{"formula": "VSnSe2S2", "case": "sheet", "xc": "DFT-PBEsol", "remark": "doubtful: the cell and its end members may not have kept one structure", "mixing enthalpy ΔH_mix with respect to VSnSe4 and VSnS4 in the same 2D structure [meV atom⁻¹]": -4.903}